Q: What does LAK on r²SCAN geometries give for the O atom (of those within 4 Å) whose 1s level changes most at an O vacancy (charge 0) in non-crystalline In–Ga–Zn oxide with [In]:[Ga]:[Zn] = 1:1:4 (remark: such values missed their lab check; a learned potential made the glass; some sites may ionize in a larger cell; some sites include a lasting rearrangement of the glass)?
A: The mean abs(C_Q) of ¹⁷O over 3 sites coordinated by 1 In, 1 Ga and 2 Zn is 2.56 MHz and the average absolute quadrupolar coupling constant C_Q of O-17, 5 sites bonded to 4 Zn is 1.83 MHz.